Calculated properties

formula & symmetry & system & functional & result \\
\hline
SrAu₄Sb & F-43m, cubic & neutral vacant Sb site (Va_Sb), simulation box of 24 atoms & r²SCAN & D(E) averaged from about 0.4 eV below to about 0.4 eV above EF 0.343 states/eV per atom \\
Ba₄Ir₂O₉ & P-3m1, trigonal & S replacing O (S_O) (5-fold site), on 1 of 18 sublattice sites & r²SCAN & D(E) averaged from about 0.4 eV below to about 0.4 eV above EF 0.291 states/eV per atom; spin polarization near EF -60.26 %; total spin magnetic moment of the cell 8 Bohr magnetons; maximum atom-resolved spin moment 0.995 Bohr magnetons \\